First-principles data

According to r2SCAN on HSE06 geometries, Ba on Hf's site next to a vacancy of O in monoclinic HfO2 (space group P21/c) (charge -3, spin 1/2, on the O site with 3 Hf at a mean 2.08 Å, about C1 symmetry, nucleus: Hf with 7 O at 2.11 to 2.24 Å, 3.23 Å from the atom with the most spin) has a Voronoi atomic spin population ρ of 0.110 electrons. At the DD-PBE0 on HSE06 geometries level, Sc on Si's site next to Sc on Si's site in 4H-SiC (space group P63mc) (4H polytype, charge -1, spin 1/2, on the quasi-cubic site of Si and the quasi-cubic site of Si, about C1 symmetry, nucleus: Sc with 4 C at 2.09 to 2.14 Å, part of the defect, 2.09 Å from the atom with the most spin) shows a Voronoi atomic spin population ρ of 0.083 electrons.